Simulation summary

compound	space group	case	method	remark	result
wurtzite ZnO	P6_3mc	+2.4% biaxial strain parallel to (10-10), zero out-of-plane strain	MACE-MPA-0 (machine-learned potential)	-	energy difference ΔE with respect to the unstrained lattice 12.10 meV per atom; ⟨σ_∥⟩ (tension positive) 6.148 GPa
1T-HfSe2	-	+2.4% [1-100]/[11-20] shear strain	DFT-LDA	-	energy difference ΔE with respect to the unstrained lattice 2.095 meV per atom; τ_shear 1.182 GPa
Bi2Se2IBr	Pm	+2.4% uniaxial strain along [001]	rVV10	-	energy difference ΔE with respect to the unstrained lattice 1.792 meV per atom; axial stress under uniaxial loading (tensile positive) 0.696 GPa
wurtzite BeO	P63mc	-2% biaxial strain in the (10-10) plane	PET-OMAD-S+D3(BJ) (machine-learned potential)	-	energy difference ΔE with respect to the unstrained lattice 8.626 meV per atom; ⟨σ_∥⟩ (tension positive) -10.49 GPa
wurtzite BeTe	-	+1.5% isotropic strain within the (11-20) plane	GGA-PBEsol	-	energy difference ΔE with respect to the unstrained lattice 3.807 meV per atom; ⟨σ_∥⟩ (tension positive) 1.992 GPa
BaZnTe2O7	Ama2	-1% biaxial strain in the (001) plane	MACE-MPA-0 (machine-learned potential)	-	energy difference ΔE with respect to the unstrained lattice 1.522 meV per atom; ⟨σ_∥⟩ (tension positive) -1.653 GPa
CdCN2	R-3m	uniaxial [11-20] strain of +0.75%	BLYP	-	energy difference ΔE with respect to the unstrained lattice 0.157 meV per atom; axial stress under uniaxial loading (tensile positive) 0.469 GPa
rutile GeO2	-	-1.5% isotropic strain within the (110) plane	PET-OMAD-S (machine-learned potential)	-	energy difference ΔE with respect to the unstrained lattice 8.818 meV per atom; ⟨σ_∥⟩ (tension positive) -10.27 GPa
CaO2	C2/c	+3% uniaxial strain along [010]	r²SCAN	-	energy difference ΔE with respect to the unstrained lattice 4.503 meV per atom; axial stress under uniaxial loading (tensile positive) 3.897 GPa
Cr2Co	Fd-3m	-0.5% biaxial strain in the (111) plane	mBEEF	-	energy difference ΔE with respect to the unstrained lattice 0.771 meV per atom; ⟨σ_∥⟩ (tension positive) -2.157 GPa
Al3Ga3P2Sb4	P3m1	uniaxial [11-20] strain of +0.75%	HSE	doubtful: the k-mesh, or the interpolation on it, may be too coarse	energy difference ΔE with respect to the unstrained lattice 0.585 meV per atom; axial stress under uniaxial loading (tensile positive) 0.919 GPa
rock-salt AlN	-	+2.4% isotropic strain within the (001) plane	r²SCAN	-	energy difference ΔE with respect to the unstrained lattice 13.64 meV per atom; ⟨σ_∥⟩ (tension positive) 10.73 GPa